Calculated properties

Cr2Ca3O7 in I4/mmm by PBEsol+SOC (remark: not the ground state) => density of states within about 0.4 eV of the Fermi level 0.410 states/eV per atom, largest spin moment on one atom 1.744 μB, largest orbital moment on one atom, in size 0.034 μB
Sb5GaP5As in Pmm2 by r²SCAN+D3(BJ)+SOC => density of states within about 0.4 eV of the Fermi level 0.345 states/eV per atom
SnNi3Pt4 in I4/mmm, ferromagnetic by DFT-PBEsol => density of states within about 0.4 eV of the Fermi level 1.202 states/eV per atom, spin polarisation near the Fermi level -31.31 %, largest spin moment on one atom 0.571 μB, shear modulus (Hill average) 77.22 GPa, Young's modulus (Hill average) 208.7 GPa, elastic constant C11 321.7 GPa
MnFe3Ni12 in P4/mmm, +1% uniaxial strain along [110] by DFT-r2SCAN => density of states within about 0.4 eV of the Fermi level 0.548 states/eV per atom, spin polarisation near the Fermi level -46.63 %, largest spin moment on one atom 3.671 μB, energy relative to the unstrained cell 0.964 meV/atom, uniaxial stress, positive in tension 2.728 GPa
PtF2 in Pa-3 by BEEF-vdW => density of states within about 0.4 eV of the Fermi level 0.744 states/eV per atom
In5Te6 in C2/m, -4.5% biaxial strain in (010), no Poisson relaxation by DFT-r2SCAN => density of states within about 0.4 eV of the Fermi level 0.261 states/eV per atom, energy relative to the unstrained cell 40.80 meV/atom, mean in-plane stress, positive in tension -5.342 GPa
CuZn5SiO8 in Immm by WC => density of states within about 0.4 eV of the Fermi level 0.149 states/eV per atom, largest spin moment on one atom 0.000 μB
AlPt2Cr in P4/mmm by MS2 => density of states within about 0.4 eV of the Fermi level 0.389 states/eV per atom, largest spin moment on one atom 3.381 μB
MgGeSbAs in P1 by OFR2 => density of states within about 0.4 eV of the Fermi level 0.185 states/eV per atom
Co3Sc2Si in P6_3/mmc by WC => density of states within about 0.4 eV of the Fermi level 0.982 states/eV per atom
ordered Zr0.5Ti0.5N in Cm by DFT-HSE06 => density of states within about 0.4 eV of the Fermi level 0.323 states/eV per atom
PtNiCo2La2 in Imm2 by GAM => density of states within about 0.4 eV of the Fermi level 1.011 states/eV per atom, spin polarisation near the Fermi level -43.25 %, largest spin moment on one atom 1.557 μB
PtTi in P4/mmm by DFT-HSE06 => density of states within about 0.4 eV of the Fermi level 0.741 states/eV per atom
Al3Ga3N5As in Pmm2 by MS2 => density of states within about 0.4 eV of the Fermi level 0.085 states/eV per atom
VFe5S8 in Pm, -0.8% biaxial strain in the (001) plane by vdW-DF2 => density of states within about 0.4 eV of the Fermi level 0.749 states/eV per atom
CrVN in P-31m by optB86b-vdW => density of states within about 0.4 eV of the Fermi level 0.926 states/eV per atom